{"formula": "the gas-phase ligand exchange MoO2(acac)2 + BCl3 → MoO2(acac)Cl + BCl2OC(CH3)(CHC(CH3)(O))", "case": "acac: acetylacetonate", "xc": "transition-state theory with Eckart tunneling on ωB97M-V//ωB97X-D3(BJ)", "remark": "not checked against measurements; part of the path wasn't followed, so the barrier may be higher", "log10 of the reaction probability per collision (100 °C, high-pressure limit)": -9.2, "log10 of the reaction probability per collision (200 °C, high-pressure limit)": -8.6, "log10 of the reaction probability per collision (300 °C, high-pressure limit)": -8.1, "log10 of the reaction probability per collision (400 °C, high-pressure limit)": -7.8}
{"formula": "(001)-oriented polar orthorhombic ZrO₂ (space group Pca2_1) between short-circuited titanium-terminated TiN(111) electrodes", "case": "8 cation planes thick, rock-salt TiN strained to fit the film, abrupt single-domain model, polarization counted from cubic fluorite, with 1 O added for each outermost cation at its top interface, polarized away from the top interface, at the interface that the polarization points toward", "xc": "r2SCAN+rVV10", "remark": "not checked against measurements; the film reconstructed here", "areal density of contacts from the film's O to the electrode's Ti [per nm²]": 22.5, "shortest length of contacts from the film's O to the electrode's Ti [Å]": 2.06, "mean length of contacts from the film's O to the electrode's Ti [Å]": 2.16, "areal density of contacts from the film's Zr to the electrode's Ti [per nm²]": 25.0, "shortest length of contacts from the film's Zr to the electrode's Ti [Å]": 2.88, "mean length of contacts from the film's Zr to the electrode's Ti [Å]": 3.32}